Calculated properties

[RPBE//rev-vdW-DF2] CH3OH* dissociation into CH3* and OH* on Ru(0001) with 5.9 preadsorbed C2H5 per nm², slab cell with a surface area of 1.02 nm² (remark: the program warned about an electronic state; a lower path, on which other bonds change too, may exist): reverse Ea relative to isolated adsorbed products = 2.31 eV, apparent activation energy relative to the gas-phase reactant = 2.98 eV
[RPBE//rev-vdW-DF2] SiH2Cl2* → SiHCl2* + H* on F-precovered, Si-terminated Mo3Si(110) (14.8 F/nm²), slab cell with a surface area of 1.35 nm² (remark: the surface itself rearranges; the layer rearranges into a higher form than its reference, and a lower one may exist; the layer rearranges into a lower form than its reference; the layer has a lower arrangement that the search missed; counts from the reactant's rearranged layer; may include a further rebuilding of the surface): reverse Ea relative to isolated adsorbed products = 1.33 eV
[optB88-vdW//rev-vdW-DF2] Si3H8* → SiH3SiH2* + SiH3* on the (111) face of NiSi, Ni/Si-terminated, with 8.6 CO nm⁻² preadsorbed, slab cell with a surface area of 1.16 nm² (remark: the same calculation in rev-vdW-DF2 missed its lab check on clean surfaces' barriers; the surface itself rearranges; the layer rearranges into a higher form than its reference, and a lower one may exist; the barrier may be too high, as the path starts above the reactants' lowest state): reverse Ea relative to isolated adsorbed products = 3.30 eV
[rev-vdW-DF2] reaction Si3H8* → SiH3SiHSiH3* + H* on Si-terminated IrSi(011) (axes b < a < c) precovered with 2.5 CH2CHCH2 per nm², slab cell with a surface area of 1.57 nm² (remark: this method missed its lab check on clean surfaces' barriers; the layer rearranges into a higher form than its reference, and a lower one may exist; an adsorbate has partly split): reverse Ea relative to isolated adsorbed products = 2.27 eV
[rev-vdW-DF2] N2H4* → NH2NH* + H* on Rh(211) precovered with 2.8 CH2CHCH2/nm², slab cell with a surface area of 1.07 nm² (remark: this method missed its lab check on clean surfaces' barriers; the layer rearranges into a higher form than its reference, and a lower one may exist): reverse Ea relative to isolated adsorbed products = 0.93 eV
[rev-vdW-DF2] HCHO* dissociation to CH2* and O* on the Ir(111) surface with 1.9 preadsorbed EtCp ligands per nm², slab cell with a surface area of 1.61 nm² (remark: this method missed its lab check on clean surfaces' barriers; an adsorbed state may be short-lived): reverse Ea relative to isolated adsorbed products = 1.14 eV
[r2SCAN+rVV10//rev-vdW-DF2] decomposition of Si3H8* to SiH3SiH2SiH2* + H* on Ru/Si-terminated RuSi(110) in the CsCl structure type, preloaded with 12.3 O/nm², slab cell with a surface area of 0.97 nm² (remark: the same calculation in rev-vdW-DF2 missed its lab check on clean surfaces' barriers; the surface itself rearranges; an adsorbed state may be short-lived; the layer rearranges into a lower form than its reference; the layer has a lower arrangement that the search missed; counts from the reactant's rearranged layer; the search may have missed a lower arrangement of the layer; may include a further rebuilding of the surface): reverse Ea relative to isolated adsorbed products = 0.76 eV
[RPBE//rev-vdW-DF2] formation of SiH3SiHSiH3* and H* from Si3H8* on the Co/Si-terminated CoSi(100) slab at an initial coverage of 13.7 Si* per nm², slab cell with a surface area of 1.17 nm²: reverse Ea relative to isolated adsorbed products = 1.91 eV, apparent activation energy relative to the gas-phase reactant = 0.84 eV